First-principles data

When the (11-20) surface of NiAuSnBi [P3m1] (8.4 Å film) is calculated with HISS (remark: doubtful: it includes the strain energy of another functional's geometry), the E_surf is 0.83 J m⁻².